Relaxed structures from a DFT study of the reaction H2* + Cl* → HCl* + H* on Si-terminated Mo3Si(110) precovered with 8.9 Cl per nm²

They can include metastable forms and reference structures, such as a clean host or a free molecule. Learned potentials proposed many of the starting structures, and made any amorphous part.

A slab (Cl12Mo48Si24), relaxed in rev-vdW-DF2 with the first 32 atoms held:
84
Lattice="11.9807 0 0 -3.9936 11.2955 0 0 0 25" pbc="T T F"
Si 5.99 0 6
Si 9.984 1.412 6
Si 1.997 2.824 6
Si 5.99 4.236 6
Si -1.997 5.648 6
Si 1.997 7.06 6
Si 5.99 8.472 6
Si -1.997 9.884 6
Mo 0.499 0.706 6.865
Mo 3.494 0.706 6.865
Mo -0.499 3.53 6.865
Mo 8.486 3.53 6.865
Mo 4.493 6.354 6.865
Mo 7.488 6.354 6.865
Mo 0.499 9.178 6.865
Mo 3.494 9.178 6.865
Mo 7.987 0.706 7.729
Mo 5.99 2.118 7.729
Mo 3.994 3.53 7.729
Mo 1.997 4.942 7.729
Mo 0 6.354 7.729
Mo -1.997 7.766 7.729
Mo 7.987 9.178 7.729
Mo 5.99 10.589 7.729
Mo 1.498 2.118 8.594
Mo 10.483 2.118 8.594
Mo 6.489 4.942 8.594
Mo 9.485 4.942 8.594
Mo 2.496 7.766 8.594
Mo 5.491 7.766 8.594
Mo -1.498 10.589 8.594
Mo 1.498 10.589 8.594
Si 7.978 2.801 9.416
Si 0.031 4.229 9.401
Si 3.972 5.643 9.43
Si 7.997 7.067 9.409
Si -0.01 8.45 9.448
Si 3.996 9.893 9.419
Si 7.983 11.29 9.429
Si 4.017 1.432 9.457
Mo 9.409 0.611 10.349
Mo -2.535 9.084 10.342
Mo 6.528 9.244 10.316
Mo 6.527 0.746 10.418
Mo 5.456 3.476 10.364
Mo 2.615 3.59 10.446
Mo 1.424 6.273 10.351
Mo -1.436 6.41 10.351
Mo 2.009 0.755 11.079
Mo -0.01 2.126 11.054
Mo 9.973 3.533 11.104
Mo 7.995 4.957 11.08
Mo 6.014 6.392 11.1
Mo 4.024 7.786 11.129
Mo 1.983 9.168 11.087
Mo -0.026 10.576 11.103
Mo 0.281 4.717 12.032
Mo 7.558 10.712 12.031
Mo 7.597 2.28 12.064
Mo 8.434 7.608 12.089
Mo 4.621 2.004 12.189
Mo 3.7 5.194 12.171
Mo -0.517 7.823 12.183
Mo 4.31 10.374 12.166
Si 2.054 7.096 12.612
Si -2.058 10.043 12.611
Si 9.946 1.449 12.676
Si 1.869 2.798 12.738
Si 6.088 4.448 12.795
Si 9.926 5.544 12.814
Si 6.04 8.49 12.775
Si 1.744 10.925 12.918
Cl 6.328 1.674 14.067
Cl -2.127 8.468 14.191
Cl 3.105 1.935 14.311
Cl 11.079 0.59 14.355
Cl 0.591 3.854 14.353
Cl 0.919 7.238 14.396
Cl 3.537 5.285 14.512
Cl 4.212 10.374 14.518
Cl 6.615 4.59 14.811
Cl 6.357 7.969 14.789
Cl 0.93 10.386 14.81
Cl 9.758 5.321 14.908
